Simulation summary

Crystal; Case; Method; Remark; Result
Al(CH3)3F* + TaF4* → Al(CH3)2F* + Ta(CH3)F4* on Al3Ta(110) (Al termination); -; harmonic transition-state theory on r2SCAN+rVV10//rev-vdW-DF2; "the same calculation in rev-vdW-DF2 missed its lab check on barriers; the saddle is only one stage's, and another may be higher; DFT didn't follow the whole path"; "base-10 logarithm of the per-site forward rate constant in s⁻¹ at 200 °C and unit coverages 7.7; base-10 logarithm of the per-site forward rate constant in s⁻¹ at 300 °C and unit coverages 8.4; base-10 logarithm of the per-site forward rate constant in s⁻¹ at 400 °C and unit coverages 8.9; base-10 logarithm of the per-site reverse rate constant in s⁻¹ at 300 °C and unit coverages 5.1"
TiN(111), with a full layer of O in the places of the next N, and H on one O in three; reaction pyridine → C5H4N* + H* (by C-H scission), 0.93 nm² cell, gas at 10 Pa; transition-state theory on rev-vdW-DF2//r2SCAN+rVV10; "this method missed its lab check on sticking probabilities; from a constrained structure, not a true saddle; with estimated vibrations"; "Ea(from adsorbed state, 250 °C) in the Arrhenius rate law 3.62 eV; log10 of the forward rate constant from the adsorbed state (s⁻¹) at 250 °C -22.5; lg(k_rev/s⁻¹), T = 250 °C -4.9; log10 of the reaction probability per surface collision at 250 °C -32.3"